Relaxed structures from a DFT study of interstitial Cl at the 1/2⟨111⟩ edge dislocation in W (Im-3m)

They can include metastable forms and reference structures, such as a clean host or a free molecule. Learned potentials proposed many of the starting structures, and made any amorphous part.

The defect in the dipole's cell (ClW609), relaxed in PBEsol with the first 426 atoms held:
610
Lattice="39.8148 0 0 0.4843 31.2347 -2.5757 0 0 7.7272" pbc="T T T"
W 19.298 15.622 -1.289
W 0.711 15.689 -1.291
W 3.355 15.82 -1.294
W 16.659 15.759 -1.286
W 6.01 15.929 -1.294
W 14.012 15.882 -1.284
W 8.679 15.984 -1.291
W 11.351 15.967 -1.287
W 0.592 20.234 -1.29
W 3.272 20.339 -1.292
W 16.762 20.297 -1.286
W 5.967 20.417 -1.292
W 11.377 20.444 -1.288
W 14.076 20.389 -1.286
W 8.672 20.455 -1.29
W 0.388 24.712 -1.285
W 3.152 24.807 -1.289
W 16.925 24.777 -1.291
W 5.909 24.88 -1.291
W 8.663 24.918 -1.29
W 11.415 24.911 -1.289
W 14.168 24.861 -1.289
W 40.011 29.091 -1.287
W 3.028 29.21 -1.289
W 17.08 29.177 -1.29
W 5.849 29.31 -1.29
W 14.257 29.289 -1.29
W 8.653 29.368 -1.291
W 11.45 29.361 -1.29
W 5.374 9.097 -0.057
W 7.901 9.272 -0.063
W 0.574 0.068 -0.001
W 17.627 0.074 -0.002
W 3.426 0.197 -0.001
W 14.772 0.211 -0.003
W 6.273 0.311 -0.003
W 11.928 0.324 0
W 9.102 0.365 -0.002
W 31.789 4.123 0.001
W 23.455 4.192 0
W 34.573 4.195 0
W 20.657 4.295 0.002
W 37.372 4.295 -0.003
W 0.37 4.408 -0.006
W 17.84 4.415 0.005
W 3.21 4.536 -0.01
W 14.991 4.553 0.006
W 6.105 4.687 -0.01
W 12.079 4.715 -0.001
W 9.093 4.819 0
W 23.569 8.638 -0.002
W 26.292 8.576 -0.002
W 29.019 8.553 -0.001
W 31.748 8.574 0.001
W 34.474 8.634 0.002
W 20.855 8.729 0.001
W 37.193 8.722 -0.002
W 18.154 8.838 0.008
W 39.901 8.827 -0.008
W 2.76 8.949 -0.023
W 15.489 8.968 0.026
W 10.375 9.293 0.041
W 29.024 13.022 -0.001
W 31.713 13.048 0.002
W 23.664 13.137 -0.005
W 26.338 13.055 -0.004
W 34.39 13.124 0.003
W 37.052 13.234 0.002
W 21.007 13.252 -0.003
W 18.364 13.384 -0.001
W 39.701 13.363 0
W 2.523 13.502 -0.004
W 15.731 13.528 0.002
W 5.157 13.643 -0.005
W 7.801 13.742 -0.004
W 13.098 13.666 0.002
W 10.452 13.753 0
W 18.472 17.949 0.001
W 39.592 17.923 -0.003
W 2.43 18.047 -0.005
W 5.097 18.148 -0.005
W 15.82 18.071 0.002
W 7.779 18.21 -0.003
W 10.468 18.217 0
W 13.151 18.166 0.002
W 2.308 22.552 -0.002
W 5.031 22.632 -0.004
W 15.933 22.578 -0.001
W 7.758 22.681 -0.003
W 10.486 22.687 -0.001
W 13.212 22.651 0
W 2.158 26.983 0
W 16.072 27.02 -0.002
W 4.952 27.076 -0.002
W 7.733 27.134 -0.003
W 10.508 27.145 -0.002
W 13.285 27.104 -0.001
W 38.972 31.217 -0.001
W 12.895 9.13 0.063
W 7.845 6.914 1.249
W 36.509 2.071 1.286
W 19.623 2.152 1.289
W 39.346 2.193 1.285
W 2.385 2.325 1.284
W 16.77 2.29 1.288
W 13.895 2.44 1.286
W 5.261 2.468 1.286
W 8.141 2.579 1.282
W 11.014 2.568 1.288
W 28.098 6.325 1.287
W 30.85 6.332 1.288
W 22.591 6.436 1.289
W 25.346 6.362 1.287
W 33.605 6.383 1.288
W 19.829 6.534 1.292
W 36.365 6.465 1.286
W 17.058 6.646 1.3
W 39.13 6.564 1.281
W 2.091 6.674 1.271
W 4.908 6.789 1.259
W 14.248 6.765 1.31
W 11.331 6.902 1.325
W 25.418 10.831 1.284
W 28.12 10.79 1.286
W 30.826 10.796 1.288
W 33.528 10.847 1.29
W 22.728 10.913 1.284
W 36.219 10.936 1.29
W 20.054 11.022 1.287
W 38.894 11.047 1.287
W 17.401 11.149 1.293
W 1.731 11.175 1.279
W 4.355 11.326 1.27
W 14.775 11.3 1.302
W 6.958 11.479 1.267
W 9.565 11.543 1.288
W 12.173 11.461 1.306
W 22.818 15.442 1.283
W 36.124 15.464 1.291
W 20.178 15.576 1.285
W 38.766 15.598 1.287
W 1.592 15.734 1.284
W 17.539 15.714 1.289
W 14.896 15.844 1.292
W 4.239 15.86 1.281
W 12.24 15.945 1.29
W 6.899 15.955 1.283
W 9.57 15.986 1.287
W 1.483 20.271 1.284
W 17.653 20.261 1.288
W 4.169 20.369 1.283
W 6.868 20.435 1.285
W 12.278 20.431 1.289
W 14.973 20.361 1.29
W 9.574 20.457 1.287
W 1.309 24.746 1.289
W 17.845 24.745 1.283
W 4.072 24.835 1.286
W 15.086 24.836 1.286
W 6.828 24.898 1.285
W 9.58 24.921 1.286
W 12.332 24.899 1.287
W 1.141 29.131 1.288
W 18.025 29.135 1.285
W 3.97 29.246 1.286
W 6.786 29.336 1.285
W 12.383 29.343 1.285
W 15.196 29.255 1.286
W 9.586 29.374 1.285
W 3.644 8.994 2.544
W 6.228 9.16 2.504
W 8.746 9.3 2.54
W 18.579 0.028 2.575
W 1.525 0.112 2.575
W 4.377 0.238 2.574
W 15.724 0.166 2.573
W 7.218 0.338 2.571
W 12.874 0.291 2.574
W 10.042 0.362 2.574
W 32.716 4.143 2.576
W 24.384 4.164 2.575
W 35.505 4.226 2.575
W 21.591 4.258 2.577
W 38.308 4.331 2.572
W 1.313 4.449 2.568
W 18.781 4.373 2.579
W 15.946 4.505 2.583
W 4.167 4.583 2.566
W 7.089 4.737 2.574
W 13.058 4.661 2.581
W 10.076 4.81 2.566
W 24.476 8.614 2.573
W 27.2 8.563 2.574
W 29.928 8.555 2.576
W 32.656 8.59 2.577
W 21.758 8.696 2.575
W 35.381 8.661 2.577
W 19.052 8.8 2.581
W 38.098 8.755 2.572
W 0.982 8.865 2.564
W 16.375 8.921 2.593
W 13.754 9.07 2.625
W 11.222 9.255 2.642
W 27.232 13.038 2.573
W 29.921 13.024 2.576
W 24.554 13.105 2.571
W 32.607 13.068 2.578
W 21.891 13.211 2.572
W 35.28 13.158 2.579
W 19.244 13.339 2.574
W 37.936 13.276 2.577
W 0.766 13.408 2.574
W 16.608 13.479 2.577
W 3.401 13.55 2.571
W 13.976 13.623 2.578
W 6.037 13.683 2.571
W 11.336 13.732 2.577
W 8.685 13.758 2.573
W 37.831 17.834 2.575
W 19.353 17.905 2.576
W 0.66 17.966 2.572
W 16.705 18.033 2.577
W 3.317 18.084 2.57
W 14.043 18.138 2.578
W 5.99 18.174 2.571
W 8.675 18.219 2.573
W 11.364 18.205 2.576
W 0.498 22.487 2.577
W 16.838 22.548 2.574
W 3.215 22.581 2.572
W 14.12 22.63 2.576
W 5.939 22.653 2.572
W 8.667 22.688 2.573
W 11.395 22.68 2.575
W 40.102 26.911 2.577
W 3.09 27.016 2.574
W 17.005 26.986 2.572
W 5.88 27.1 2.573
W 8.658 27.144 2.573
W 11.433 27.137 2.574
W 14.212 27.08 2.574
W 20.015 31.216 2.575
W 3.022 6.712 3.841
W 5.87 6.835 3.829
W 5.223 11.382 3.842
W 7.826 11.514 3.846
W 20.57 2.109 3.864
W 37.454 2.111 3.861
W 0.48 2.236 3.86
W 17.724 2.243 3.864
W 3.342 2.372 3.86
W 14.856 2.39 3.862
W 6.223 2.512 3.862
W 11.973 2.532 3.86
W 9.099 2.584 3.859
W 26.263 6.345 3.862
W 29.015 6.322 3.863
W 31.768 6.345 3.864
W 23.51 6.408 3.863
W 34.524 6.407 3.863
W 20.75 6.499 3.866
W 37.286 6.497 3.86
W 0.238 6.599 3.854
W 17.984 6.607 3.872
W 15.193 6.724 3.884
W 8.96 6.919 3.85
W 12.319 6.864 3.899
W 26.318 10.813 3.861
W 29.022 10.786 3.862
W 31.728 10.808 3.864
W 23.624 10.882 3.859
W 34.427 10.874 3.866
W 20.943 10.983 3.861
W 37.113 10.971 3.865
W 18.283 11.105 3.866
W 39.78 11.088 3.86
W 2.609 11.222 3.852
W 15.648 11.246 3.874
W 13.041 11.413 3.883
W 10.437 11.53 3.874
W 21.058 15.53 3.86
W 37.005 15.508 3.865
W 39.646 15.643 3.862
W 18.419 15.668 3.863
W 2.473 15.778 3.858
W 15.778 15.802 3.867
W 5.124 15.897 3.857
W 13.127 15.916 3.867
W 7.788 15.974 3.86
W 10.46 15.981 3.864
W 18.542 20.222 3.863
W 39.518 20.195 3.863
W 2.377 20.306 3.859
W 15.868 20.331 3.865
W 5.068 20.395 3.859
W 7.77 20.447 3.861
W 13.178 20.412 3.865
W 10.476 20.453 3.863
W 2.231 24.778 3.863
W 16.005 24.808 3.861
W 4.99 24.859 3.861
W 7.746 24.911 3.861
W 10.498 24.919 3.862
W 13.25 24.882 3.862
W 18.971 29.092 3.86
W 2.086 29.171 3.863
W 16.137 29.217 3.861
W 4.91 29.28 3.861
W 13.319 29.319 3.861
W 7.72 29.356 3.861
W 10.518 29.371 3.861
W 16.676 0.12 5.149
W 5.325 0.277 5.149
W 13.822 0.253 5.149
W 8.161 0.356 5.148
W 36.438 4.259 5.149
W 39.246 4.369 5.146
W 2.259 4.491 5.142
W 5.133 4.634 5.141
W 11.078 4.768 5.137
W 25.384 8.593 5.149
W 39.001 8.79 5.146
W 1.873 8.905 5.135
W 4.513 9.043 5.108
W 7.064 9.223 5.073
W 28.128 13.027 5.149
W 25.445 13.078 5.147
W 22.777 13.173 5.147
W 20.125 13.295 5.148
W 1.645 13.455 5.149
W 4.278 13.598 5.146
W 6.918 13.717 5.147
W 38.711 17.879 5.149
W 1.544 18.008 5.147
W 4.206 18.118 5.146
W 6.884 18.195 5.147
W 17.742 22.515 5.148
W 4.122 22.608 5.147
W 6.848 22.669 5.148
W 17.939 26.949 5.147
W 6.806 27.119 5.148
W 9.583 27.148 5.149
W 15.141 27.052 5.149
W 39.438 0.025 5.15
W 2.475 0.155 5.151
W 10.984 0.347 5.151
W 25.311 4.14 5.151
W 22.524 4.224 5.152
W 33.644 4.167 5.151
W 19.72 4.334 5.154
W 16.896 4.459 5.158
W 14.028 4.606 5.156
W 8.095 4.783 5.159
W 28.11 8.556 5.15
W 30.838 8.562 5.152
W 33.565 8.611 5.153
W 22.663 8.666 5.15
W 36.287 8.69 5.151
W 19.952 8.763 5.154
W 17.263 8.878 5.163
W 14.616 9.017 5.187
W 12.057 9.2 5.225
W 9.556 9.3 5.156
W 30.817 13.033 5.152
W 33.499 13.094 5.154
W 36.167 13.195 5.154
W 38.819 13.319 5.152
W 17.486 13.431 5.151
W 14.854 13.577 5.154
W 12.218 13.703 5.154
W 9.568 13.762 5.15
W 20.233 17.86 5.15
W 17.589 17.992 5.153
W 14.932 18.106 5.154
W 9.572 18.221 5.15
W 12.259 18.189 5.153
W 1.403 22.52 5.151
W 15.027 22.606 5.151
W 9.577 22.69 5.15
W 12.304 22.668 5.151
W 1.223 26.947 5.152
W 4.022 27.047 5.15
W 12.358 27.123 5.15
W 38.021 31.173 5.15
W 35.567 2.032 6.438
W 21.515 2.067 6.44
W 18.675 2.197 6.44
W 38.399 2.151 6.436
W 1.431 2.28 6.436
W 15.814 2.339 6.439
W 4.301 2.42 6.437
W 12.933 2.49 6.436
W 7.182 2.55 6.436
W 10.057 2.582 6.439
W 27.181 6.332 6.438
W 29.933 6.325 6.439
W 24.428 6.383 6.439
W 32.686 6.362 6.44
W 35.444 6.435 6.438
W 21.671 6.467 6.441
W 38.208 6.53 6.435
W 1.163 6.636 6.426
W 18.907 6.569 6.446
W 3.961 6.749 6.413
W 6.849 6.882 6.393
W 27.219 10.799 6.437
W 29.924 10.788 6.439
W 32.629 10.825 6.441
W 21.835 10.947 6.436
W 24.52 10.855 6.435
W 35.324 10.903 6.442
W 38.005 11.008 6.439
W 0.849 11.131 6.433
W 19.167 11.063 6.44
W 16.523 11.196 6.447
W 3.483 11.273 6.424
W 6.089 11.435 6.417
W 8.694 11.537 6.429
W 35.241 15.422 6.443
W 21.938 15.485 6.435
W 37.886 15.553 6.44
W 16.128 6.685 6.456
W 13.293 6.811 6.466
W 10.273 6.922 6.451
W 13.906 11.357 6.457
W 11.304 11.501 6.455
W 27.285 19.744 -1.289
W 29.907 19.69 -1.278
W 32.517 19.798 -1.281
W 24.678 19.88 -1.287
W 22.06 20.04 -1.286
W 35.125 19.963 -1.287
W 37.755 20.106 -1.289
W 19.423 20.177 -1.286
W 31.911 24.34 -1.283
W 25.21 24.425 -1.279
W 34.707 24.491 -1.281
W 22.422 24.558 -1.288
W 37.463 24.606 -1.287
W 19.672 24.675 -1.29
W 28.537 28.648 -1.3
W 31.429 28.705 -1.311
W 25.643 28.769 -1.28
W 34.315 28.839 -1.298
W 22.762 28.92 -1.286
W 37.178 28.973 -1.29
W 19.913 29.053 -1.289
W 28.259 24.317 -1.199
W 30.551 26.491 -0.075
W 26.238 4.119 -0.001
W 29.012 4.094 -0.001
W 26.375 17.534 0.001
W 29.027 17.479 0.003
W 31.683 17.516 0
W 34.321 17.641 0.002
W 23.739 17.665 0.003
W 21.108 17.809 0.001
W 36.954 17.783 -0.001
W 29.025 21.937 0.004
W 31.555 21.991 0.026
W 26.521 22.055 -0.011
W 23.951 22.215 -0.005
W 34.113 22.189 0.012
W 36.747 22.331 0.002
W 21.313 22.362 -0.001
W 39.421 22.447 0.001
W 18.635 22.477 -0.001
W 27.448 26.476 0.022
W 33.525 26.631 -0.008
W 24.517 26.663 -0.001
W 21.677 26.793 -0.001
W 36.37 26.763 0
W 18.867 26.914 -0.003
W 39.174 26.877 0.001
W 27.61 30.889 -0.002
W 30.434 30.884 -0.003
W 24.766 30.998 0.002
W 33.272 30.972 -0.006
W 21.914 31.13 0.002
W 36.124 31.095 -0.005
W 30.292 24.206 1.081
W 25.279 1.925 1.287
W 28.078 1.868 1.285
W 30.873 1.886 1.285
W 22.457 2.03 1.288
W 33.684 1.965 1.286
W 25.468 15.325 1.285
W 28.136 15.259 1.287
W 30.808 15.267 1.29
W 33.474 15.342 1.292
W 28.155 19.695 1.281
W 30.776 19.715 1.299
W 25.547 19.828 1.287
W 33.385 19.855 1.295
W 22.937 19.991 1.289
W 35.999 20.014 1.288
W 20.306 20.134 1.289
W 38.637 20.149 1.286
W 26.105 24.364 1.253
W 32.909 24.395 1.301
W 23.353 24.518 1.282
W 35.64 24.529 1.293
W 20.587 24.638 1.285
W 38.376 24.643 1.29
W 29.492 28.642 1.28
W 26.593 28.721 1.287
W 32.387 28.736 1.271
W 23.72 28.869 1.293
W 35.273 28.886 1.281
W 20.861 29.009 1.287
W 38.124 29.014 1.288
W 28.424 26.474 2.541
W 27.163 4.106 2.575
W 29.936 4.097 2.575
W 27.258 17.506 2.578
W 29.914 17.479 2.58
W 24.617 17.618 2.578
W 32.562 17.556 2.578
W 35.199 17.689 2.577
W 21.986 17.76 2.576
W 27.336 21.942 2.571
W 29.872 21.871 2.584
W 32.397 22.08 2.599
W 24.802 22.164 2.567
W 34.985 22.24 2.585
W 22.192 22.316 2.572
W 19.529 22.44 2.574
W 37.633 22.37 2.578
W 31.581 26.522 2.555
W 25.48 26.593 2.583
W 34.481 26.681 2.577
W 22.616 26.752 2.572
W 37.305 26.804 2.578
W 19.8 26.876 2.572
W 28.551 30.871 2.572
W 31.375 30.899 2.571
W 25.719 30.954 2.578
W 34.222 31.01 2.568
W 22.867 31.085 2.579
W 37.075 31.137 2.572
Cl 28.924 24.096 2.963
W 26.214 1.899 3.862
W 29.009 1.866 3.861
W 31.808 1.907 3.861
W 23.399 1.994 3.864
W 34.625 2 3.862
W 26.355 15.296 3.861
W 29.025 15.254 3.865
W 31.699 15.284 3.866
W 23.699 15.398 3.859
W 34.359 15.38 3.868
W 29.027 19.682 3.876
W 26.413 19.777 3.857
W 31.643 19.76 3.872
W 23.807 19.937 3.864
W 34.251 19.916 3.866
W 21.185 20.089 3.865
W 36.874 20.061 3.864
W 31.061 24.272 3.923
W 33.801 24.448 3.878
W 24.218 24.469 3.869
W 21.495 24.599 3.857
W 36.55 24.569 3.869
W 18.754 24.711 3.861
W 39.293 24.678 3.865
W 30.462 28.642 3.854
W 27.57 28.665 3.855
W 24.681 28.814 3.868
W 33.353 28.789 3.85
W 36.226 28.932 3.86
W 21.812 28.964 3.864
W 39.071 29.054 3.864
W 26.866 24.28 3.963
W 25.657 22.088 5.149
W 23.071 22.266 5.15
W 32.549 26.577 5.147
W 20.736 26.835 5.15
W 29.491 30.868 5.146
W 32.324 30.934 5.143
W 35.172 31.052 5.145
W 28.087 4.097 5.151
W 30.861 4.108 5.151
W 28.14 17.486 5.154
W 30.797 17.495 5.155
W 25.495 17.573 5.156
W 33.442 17.599 5.15
W 22.862 17.712 5.152
W 36.075 17.737 5.152
W 28.194 21.927 5.163
W 30.698 21.952 5.206
W 33.243 22.137 5.169
W 35.858 22.29 5.158
W 20.422 22.401 5.151
W 38.524 22.41 5.153
W 29.494 26.412 5.159
W 26.456 26.55 5.185
W 23.56 26.707 5.157
W 35.426 26.725 5.153
W 38.24 26.84 5.153
W 26.664 30.92 5.151
W 23.817 31.041 5.155
W 20.963 31.176 5.152
W 27.146 1.881 6.437
W 29.94 1.871 6.436
W 32.745 1.935 6.436
W 24.339 1.957 6.439
W 27.245 15.274 6.439
W 29.916 15.256 6.44
W 32.587 15.312 6.443
W 24.582 15.359 6.435
